Computed values

Q: What does ωB97M-V (Psi4) give for F<sub>2</sub>(HO)Si–OSiH<sub>3</sub>?
A: The energy of reaction with the CF radical is -1.542 eV.